Relaxed structures from a DFT study of EtOH adsorbed on diamond(111), with one H on each top C atom

They can include metastable forms and reference structures, such as a clean host or a free molecule. Learned potentials proposed many of the starting structures, and made any amorphous part.

A slab (C98H38O), relaxed in r2SCAN+rVV10 with the first 48 atoms held:
137
Lattice="10.0616 0 0 -5.0308 8.7136 0 0 0 28" pbc="T T F"
H 1.258 0.726 5
H 3.773 0.726 5
H 6.288 0.726 5
H 8.804 0.726 5
H 0 2.905 5
H 2.515 2.905 5
H 5.031 2.905 5
H 7.546 2.905 5
H -1.258 5.083 5
H 1.258 5.083 5
H 3.773 5.083 5
H 6.288 5.083 5
H -2.515 7.261 5
H 0 7.261 5
H 2.515 7.261 5
H 5.031 7.261 5
C 1.258 0.726 6.101
C 3.773 0.726 6.101
C 6.288 0.726 6.101
C 8.804 0.726 6.101
C 0 2.905 6.101
C 2.515 2.905 6.101
C 5.031 2.905 6.101
C 7.546 2.905 6.101
C -1.258 5.083 6.101
C 1.258 5.083 6.101
C 3.773 5.083 6.101
C 6.288 5.083 6.101
C -2.515 7.261 6.101
C 0 7.261 6.101
C 2.515 7.261 6.101
C 5.031 7.261 6.101
C 0 0 6.615
C 2.515 0 6.615
C 5.031 0 6.615
C 7.546 0 6.615
C -1.258 2.178 6.615
C 1.258 2.178 6.615
C 3.773 2.178 6.615
C 6.288 2.178 6.615
C -2.515 4.357 6.615
C 0 4.357 6.615
C 2.515 4.357 6.615
C 5.031 4.357 6.615
C -3.773 6.535 6.615
C -1.258 6.535 6.615
C 1.258 6.535 6.615
C 3.773 6.535 6.615
C 0 0 8.155
C 2.515 0 8.156
C 5.031 0 8.155
C 7.546 0 8.155
C -1.258 2.178 8.155
C 1.258 2.178 8.155
C 3.773 2.178 8.155
C 6.288 2.179 8.155
C -2.515 4.357 8.155
C 0 4.357 8.155
C 2.515 4.357 8.155
C 5.031 4.357 8.155
C -3.773 6.535 8.155
C -1.258 6.535 8.156
C 1.258 6.535 8.155
C 3.773 6.535 8.155
C 0 1.452 8.668
C 2.515 1.452 8.668
C 5.031 1.452 8.668
C 7.546 1.452 8.668
C -1.258 3.631 8.668
C 1.258 3.631 8.668
C 3.773 3.63 8.668
C 6.288 3.631 8.668
C -2.516 5.809 8.668
C 0 5.809 8.668
C 2.515 5.809 8.668
C 5.031 5.809 8.668
C -3.773 7.987 8.668
C -1.258 7.987 8.668
C 1.258 7.987 8.668
C 3.773 7.987 8.668
C 0 1.452 10.215
C 2.515 1.452 10.216
C 5.031 1.453 10.216
C 7.546 1.452 10.215
C -1.258 3.631 10.215
C 1.258 3.63 10.215
C 3.773 3.631 10.214
C 6.288 3.631 10.215
C -2.516 5.809 10.216
C 0 5.809 10.215
C 2.516 5.808 10.215
C 5.031 5.809 10.214
C -3.774 7.987 10.215
C -1.258 7.987 10.216
C 1.258 7.987 10.215
C 3.774 7.987 10.215
C 1.258 0.726 10.702
C 3.773 0.726 10.703
C 6.289 0.726 10.702
C 8.804 0.726 10.701
C 0 2.905 10.702
C 2.516 2.905 10.702
C 5.031 2.905 10.703
C 7.546 2.905 10.702
C -1.258 5.083 10.702
C 1.258 5.083 10.701
C 3.774 5.082 10.703
C 6.288 5.083 10.704
C -2.516 7.261 10.702
C 0 7.261 10.702
C 2.515 7.261 10.701
C 5.031 7.26 10.703
H 1.257 0.725 11.807
H 3.773 0.727 11.807
H 6.289 0.726 11.807
H 8.804 0.73 11.805
H 0 2.904 11.807
H 2.517 2.906 11.807
H 5.03 2.909 11.807
H 7.545 2.905 11.807
H -1.258 5.083 11.807
H 1.257 5.082 11.806
H 3.784 5.081 11.804
H 6.28 5.085 11.807
H -2.518 7.261 11.807
H 0.001 7.261 11.807
H 2.514 7.262 11.805
H 5.033 7.251 11.806
H 2.783 5.815 13.793
H 3.805 8.101 13.761
O 4.754 5.603 14.126
C 3.499 6.122 14.559
H 5.428 5.907 14.741
C 3.51 7.63 14.7
H 2.52 8.001 14.975
H 3.194 5.648 15.501
H 4.213 7.946 15.477

A slab (C98H38O), relaxed in r2SCAN+rVV10 with the first 48 atoms held:
137
Lattice="10.0616 0 0 -5.0308 8.7136 0 0 0 28" pbc="T T F"
H 1.258 0.726 5
H 3.773 0.726 5
H 6.288 0.726 5
H 8.804 0.726 5
H 0 2.905 5
H 2.515 2.905 5
H 5.031 2.905 5
H 7.546 2.905 5
H -1.258 5.083 5
H 1.258 5.083 5
H 3.773 5.083 5
H 6.288 5.083 5
H -2.515 7.261 5
H 0 7.261 5
H 2.515 7.261 5
H 5.031 7.261 5
C 1.258 0.726 6.101
C 3.773 0.726 6.101
C 6.288 0.726 6.101
C 8.804 0.726 6.101
C 0 2.905 6.101
C 2.515 2.905 6.101
C 5.031 2.905 6.101
C 7.546 2.905 6.101
C -1.258 5.083 6.101
C 1.258 5.083 6.101
C 3.773 5.083 6.101
C 6.288 5.083 6.101
C -2.515 7.261 6.101
C 0 7.261 6.101
C 2.515 7.261 6.101
C 5.031 7.261 6.101
C 0 0 6.615
C 2.515 0 6.615
C 5.031 0 6.615
C 7.546 0 6.615
C -1.258 2.178 6.615
C 1.258 2.178 6.615
C 3.773 2.178 6.615
C 6.288 2.178 6.615
C -2.515 4.357 6.615
C 0 4.357 6.615
C 2.515 4.357 6.615
C 5.031 4.357 6.615
C -3.773 6.535 6.615
C -1.258 6.535 6.615
C 1.258 6.535 6.615
C 3.773 6.535 6.615
C 0 0 8.155
C 2.515 0 8.155
C 5.031 0 8.155
C 7.546 0 8.155
C -1.258 2.178 8.155
C 1.258 2.178 8.156
C 3.773 2.178 8.155
C 6.288 2.178 8.155
C -2.515 4.357 8.155
C 0 4.357 8.155
C 2.515 4.357 8.155
C 5.031 4.357 8.155
C -3.773 6.535 8.155
C -1.258 6.535 8.155
C 1.258 6.535 8.155
C 3.773 6.535 8.155
C 0 1.452 8.668
C 2.515 1.452 8.668
C 5.031 1.452 8.668
C 7.546 1.452 8.668
C -1.258 3.631 8.668
C 1.258 3.631 8.668
C 3.773 3.631 8.668
C 6.288 3.631 8.668
C -2.516 5.809 8.668
C 0 5.809 8.667
C 2.515 5.809 8.668
C 5.031 5.809 8.668
C -3.773 7.987 8.668
C -1.258 7.987 8.668
C 1.258 7.987 8.668
C 3.773 7.987 8.668
C 0 1.452 10.216
C 2.515 1.452 10.216
C 5.031 1.452 10.215
C 7.547 1.452 10.215
C -1.258 3.631 10.215
C 1.258 3.631 10.215
C 3.773 3.631 10.215
C 6.288 3.631 10.215
C -2.516 5.809 10.216
C 0 5.809 10.215
C 2.516 5.809 10.215
C 5.031 5.81 10.215
C -3.774 7.987 10.215
C -1.258 7.987 10.215
C 1.258 7.987 10.215
C 3.774 7.987 10.214
C 1.258 0.726 10.703
C 3.773 0.726 10.702
C 6.289 0.726 10.701
C 8.804 0.725 10.703
C 0 2.904 10.702
C 2.515 2.905 10.702
C 5.031 2.905 10.702
C 7.546 2.904 10.702
C -1.258 5.083 10.702
C 1.258 5.083 10.7
C 3.774 5.083 10.702
C 6.288 5.083 10.703
C -2.516 7.261 10.702
C 0 7.261 10.701
C 2.516 7.262 10.702
C 5.031 7.261 10.705
H 1.256 0.724 11.807
H 3.774 0.726 11.807
H 6.289 0.729 11.805
H 8.803 0.719 11.807
H 0 2.904 11.807
H 2.515 2.905 11.807
H 5.031 2.905 11.807
H 7.546 2.904 11.807
H -1.258 5.083 11.807
H 1.255 5.083 11.806
H 3.778 5.087 11.807
H 6.286 5.085 11.807
H -2.517 7.261 11.807
H -0.002 7.259 11.806
H 2.526 7.265 11.804
H 5.024 7.26 11.806
H 2.458 5.813 13.779
H 1.313 8.039 13.762
O 3.851 7.214 14.147
C 2.656 6.553 14.558
C 1.485 7.504 14.697
H 4.027 7.924 14.771
H 0.574 6.961 14.957
H 2.824 6.006 15.495
H 1.671 8.241 15.484

A slab (C98H38O), relaxed in r2SCAN+rVV10 with the first 48 atoms held:
137
Lattice="10.0616 0 0 -5.0308 8.7136 0 0 0 28" pbc="T T F"
H 1.258 0.726 5
H 3.773 0.726 5
H 6.288 0.726 5
H 8.804 0.726 5
H 0 2.905 5
H 2.515 2.905 5
H 5.031 2.905 5
H 7.546 2.905 5
H -1.258 5.083 5
H 1.258 5.083 5
H 3.773 5.083 5
H 6.288 5.083 5
H -2.515 7.261 5
H 0 7.261 5
H 2.515 7.261 5
H 5.031 7.261 5
C 1.258 0.726 6.101
C 3.773 0.726 6.101
C 6.288 0.726 6.101
C 8.804 0.726 6.101
C 0 2.905 6.101
C 2.515 2.905 6.101
C 5.031 2.905 6.101
C 7.546 2.905 6.101
C -1.258 5.083 6.101
C 1.258 5.083 6.101
C 3.773 5.083 6.101
C 6.288 5.083 6.101
C -2.515 7.261 6.101
C 0 7.261 6.101
C 2.515 7.261 6.101
C 5.031 7.261 6.101
C 0 0 6.615
C 2.515 0 6.615
C 5.031 0 6.615
C 7.546 0 6.615
C -1.258 2.178 6.615
C 1.258 2.178 6.615
C 3.773 2.178 6.615
C 6.288 2.178 6.615
C -2.515 4.357 6.615
C 0 4.357 6.615
C 2.515 4.357 6.615
C 5.031 4.357 6.615
C -3.773 6.535 6.615
C -1.258 6.535 6.615
C 1.258 6.535 6.615
C 3.773 6.535 6.615
C 0 0 8.155
C 2.515 0 8.155
C 5.031 0 8.155
C 7.546 0 8.155
C -1.258 2.178 8.155
C 1.258 2.178 8.155
C 3.773 2.178 8.155
C 6.288 2.178 8.155
C -2.515 4.357 8.155
C 0 4.357 8.155
C 2.515 4.357 8.155
C 5.031 4.357 8.155
C -3.773 6.535 8.155
C -1.258 6.535 8.156
C 1.258 6.535 8.156
C 3.773 6.535 8.155
C 0 1.452 8.668
C 2.515 1.452 8.668
C 5.031 1.452 8.668
C 7.546 1.452 8.668
C -1.258 3.631 8.667
C 1.258 3.631 8.667
C 3.773 3.631 8.667
C 6.288 3.631 8.667
C -2.516 5.809 8.668
C 0 5.809 8.668
C 2.515 5.809 8.668
C 5.031 5.809 8.668
C -3.773 7.987 8.668
C -1.258 7.987 8.668
C 1.258 7.987 8.668
C 3.773 7.987 8.668
C 0 1.451 10.214
C 2.515 1.452 10.215
C 5.031 1.452 10.216
C 7.547 1.452 10.215
C -1.258 3.631 10.215
C 1.258 3.631 10.215
C 3.773 3.631 10.215
C 6.288 3.631 10.215
C -2.516 5.809 10.216
C 0 5.809 10.216
C 2.515 5.809 10.216
C 5.031 5.81 10.216
C -3.774 7.987 10.215
C -1.258 7.987 10.216
C 1.258 7.987 10.216
C 3.773 7.987 10.214
C 1.257 0.726 10.703
C 3.773 0.726 10.702
C 6.289 0.726 10.702
C 8.804 0.725 10.703
C 0 2.904 10.7
C 2.516 2.905 10.7
C 5.031 2.904 10.702
C 7.546 2.904 10.701
C -1.258 5.083 10.702
C 1.258 5.083 10.702
C 3.773 5.083 10.702
C 6.288 5.083 10.702
C -2.516 7.262 10.702
C 0 7.261 10.702
C 2.516 7.262 10.703
C 5.03 7.262 10.704
H 1.251 0.72 11.806
H 3.772 0.726 11.807
H 6.291 0.726 11.807
H 8.807 0.716 11.804
H 0 2.905 11.805
H 2.518 2.907 11.805
H 5.03 2.905 11.807
H 7.545 2.904 11.806
H -1.257 5.082 11.807
H 1.258 5.082 11.807
H 3.773 5.084 11.807
H 6.288 5.083 11.807
H -2.518 7.263 11.807
H 0.001 7.261 11.807
H 2.52 7.264 11.807
H 5.028 7.269 11.807
H -1.103 1.97 13.802
H 1.392 2.171 13.781
O 9.716 0.14 14.148
C -0.494 1.493 14.574
C 0.834 2.207 14.718
H -4.796 8.409 14.773
H 0.683 3.255 14.989
H 9 1.538 15.513
H 1.444 1.745 15.499

A slab (C98H38O), relaxed in r2SCAN+rVV10 with the first 48 atoms held:
137
Lattice="10.0616 0 0 -5.0308 8.7136 0 0 0 28" pbc="T T F"
H 1.258 0.726 5
H 3.773 0.726 5
H 6.288 0.726 5
H 8.804 0.726 5
H 0 2.905 5
H 2.515 2.905 5
H 5.031 2.905 5
H 7.546 2.905 5
H -1.258 5.083 5
H 1.258 5.083 5
H 3.773 5.083 5
H 6.288 5.083 5
H -2.515 7.261 5
H 0 7.261 5
H 2.515 7.261 5
H 5.031 7.261 5
C 1.258 0.726 6.101
C 3.773 0.726 6.101
C 6.288 0.726 6.101
C 8.804 0.726 6.101
C 0 2.905 6.101
C 2.515 2.905 6.101
C 5.031 2.905 6.101
C 7.546 2.905 6.101
C -1.258 5.083 6.101
C 1.258 5.083 6.101
C 3.773 5.083 6.101
C 6.288 5.083 6.101
C -2.515 7.261 6.101
C 0 7.261 6.101
C 2.515 7.261 6.101
C 5.031 7.261 6.101
C 0 0 6.615
C 2.515 0 6.615
C 5.031 0 6.615
C 7.546 0 6.615
C -1.258 2.178 6.615
C 1.258 2.178 6.615
C 3.773 2.178 6.615
C 6.288 2.178 6.615
C -2.515 4.357 6.615
C 0 4.357 6.615
C 2.515 4.357 6.615
C 5.031 4.357 6.615
C -3.773 6.535 6.615
C -1.258 6.535 6.615
C 1.258 6.535 6.615
C 3.773 6.535 6.615
C 0 0 8.155
C 2.515 0 8.155
C 5.031 0 8.155
C 7.546 0 8.155
C -1.258 2.178 8.155
C 1.258 2.178 8.155
C 3.773 2.178 8.155
C 6.288 2.178 8.155
C -2.515 4.357 8.155
C 0 4.357 8.155
C 2.515 4.357 8.155
C 5.031 4.357 8.155
C -3.773 6.535 8.155
C -1.258 6.535 8.155
C 1.258 6.535 8.156
C 3.773 6.535 8.155
C 0 1.452 8.668
C 2.515 1.452 8.668
C 5.031 1.452 8.668
C 7.546 1.452 8.668
C -1.258 3.631 8.668
C 1.258 3.631 8.667
C 3.773 3.631 8.668
C 6.288 3.631 8.667
C -2.515 5.809 8.667
C 0 5.809 8.668
C 2.515 5.809 8.668
C 5.031 5.809 8.667
C -3.773 7.987 8.668
C -1.258 7.987 8.668
C 1.258 7.987 8.668
C 3.773 7.987 8.668
C -0.001 1.452 10.215
C 2.515 1.452 10.216
C 5.032 1.452 10.215
C 7.546 1.452 10.214
C -1.258 3.63 10.215
C 1.258 3.631 10.215
C 3.773 3.631 10.216
C 6.289 3.63 10.214
C -2.515 5.809 10.215
C 0 5.809 10.216
C 2.515 5.81 10.216
C 5.031 5.809 10.214
C -3.773 7.987 10.215
C -1.258 7.987 10.216
C 1.258 7.988 10.215
C 3.773 7.988 10.216
C 1.257 0.726 10.702
C 3.774 0.726 10.702
C 6.289 0.726 10.704
C 8.803 0.727 10.705
C 0 2.904 10.7
C 2.515 2.905 10.702
C 5.031 2.904 10.702
C 7.546 2.904 10.702
C -1.258 5.082 10.702
C 1.258 5.083 10.702
C 3.773 5.083 10.702
C 6.288 5.083 10.7
C -2.516 7.261 10.702
C 0 7.262 10.702
C 2.515 7.262 10.703
C 5.03 7.262 10.702
H 1.256 0.726 11.807
H 3.774 0.726 11.807
H 6.296 0.731 11.806
H 8.797 0.728 11.808
H 0.003 2.903 11.805
H 2.515 2.905 11.807
H 5.033 2.902 11.807
H 7.542 2.895 11.804
H -1.259 5.082 11.807
H 1.258 5.082 11.807
H 3.774 5.083 11.807
H 6.288 5.087 11.804
H -2.516 7.261 11.807
H 0.001 7.262 11.807
H 2.516 7.265 11.807
H 5.03 7.262 11.807
H -1.184 2.925 13.821
H 6.634 4.035 13.778
O 7.487 1.506 14.131
C 8.123 2.701 14.579
H 6.759 1.315 14.729
C 7.154 3.856 14.721
H -2.383 4.771 15.005
H -1.409 2.522 15.525
H 6.405 3.647 15.491
